Computed values

aluminum sulfide Al₂S₃ (C2/m)
functional: r²SCAN
minimum Al–neighbor distance d_min: 2.225 Å